First-principles data

formula  symmetry  case  theory  remark  result
wurtzite gallium nitride  -  interstitial argon diffusion, net charge 0  RPA+ on HSE06's orbitals  r2SCAN's value in the smaller cell, where this and the later corrections are taken, differs from the larger cell's by 0.24 eV; this method missed its lab check  hopping barrier within the (0 0 1) plane 1.16 eV
fluorite-type calcium fluoride  -  interstitial boron diffusion, singly negative, unpaired electrons: 2  CCSD(T) embedded in RPA+  this method missed its lab check  energy barrier for migration in three dimensions 0.97 eV
YF3  -  Y migration by the vacancy mechanism, orthorhombic, charge -3  RPA+ on r2SCAN's orbitals  In 64 sites r2SCAN's value is 2.99 eV, so it may not be converged with the cell's size; not checked against measurements  E_mig for one 3.85 Å hop (second-shortest jump length) 2.86 eV
θ-alumina  -  chlorine–vacancy pair moving on the oxygen sublattice, singly positive  DFT-HSE06  At the highest saddle the closed shell isn't the lowest electronic state  Em along [0 1 0] 4.69 eV; max. ETS over solute jumps 3.67 eV
TbGa2  P6/mmm  Ga migration by the interstitial mechanism, path: the easiest  r2SCAN on a learned potential's paths  -  migration barrier 0.41 eV
hexagonal lanthanum oxide  -  interstitial zinc diffusion, net charge 0  RPA+ on HSE06's orbitals  this method missed its lab check  hopping barrier within the (0 0 1) plane 0.99 eV
AlB2-type ZrB2  P6/mmm  B migration by the vacancy mechanism, path: the easiest  r2SCAN on a learned potential's paths  -  migration barrier 2.00 eV
CdTe  F-43m  Si migration by the vacancy mechanism, zinc-blende, on Cd's site, paired with a vacancy of Cd, charge 0  DFT-r2SCAN  -  3D migration energy barrier Em 1.93 eV; max. ETS over solute jumps 1.93 eV
HfO2  -  Au migration by the interstitial mechanism, polar orthorhombic, charge +3  RPA+ on HSE06's orbitals  In earlier runs, with structures that HSE06 relaxed itself, its barrier was 2.27 eV, so r2SCAN's may not suit this or the later methods; this method missed its lab check  Em along [0 0 1] 1.97 eV
bixbyite indium oxide  -  interstitial magnesium diffusion, doubly positive  DFT-r2SCAN  -  3D migration energy barrier Em 1.16 eV
SiC  -  S migration by the vacancy mechanism, 3C, on Si's site, paired with a vacancy of Si, charge 0, unpaired electrons: 2  CCSD(T) embedded in RPA+  HSE06's own value at that k-point differs by 0.31 eV from that with the cell's usual sampling, so the defect's levels disperse or its state differs; The program warned of lost_moment; The region's orbitals weren't clearly set apart from the rest in both structures, so the two regions may not be alike; this method missed its lab check  energy barrier for migration in three dimensions 4.84 eV
anatase titanium dioxide  -  interstitial helium diffusion, net charge 0  RPA+ on HSE06's orbitals  this method missed its lab check  energy barrier for migration in three dimensions 0.21 eV